Calculated properties

At the DFT-HSE06 level, the AgCu2Al4 (100) surface (space group I4mm) (4.1 Å film) (remark: doubtful: the cell's symmetry or starting geometry may have kept it from a lower structure) shows a density of states within about 0.2 eV of the Fermi level of 0.270 states/eV per atom. According to DFT-PBEsol, the B19 MoRh (100) surface (13.1 Å film) has a density of states within about 0.2 eV of the Fermi level of 0.817 states/eV per atom. According to DFT-PBEsol, the VPd5 (010) surface (space group Cmmm) (22.8 Å film) has a density of states within about 0.2 eV of the Fermi level of 1.018 states/eV per atom, a spin polarisation near the Fermi level of 26.03 % and a largest spin moment on one atom of 0.556 μB. At the DFT-HSE06 level, the PdNi2Al3 (110) surface (space group P4/mmm) (6.2 Å film) shows a density of states within about 0.2 eV of the Fermi level of 0.351 states/eV per atom.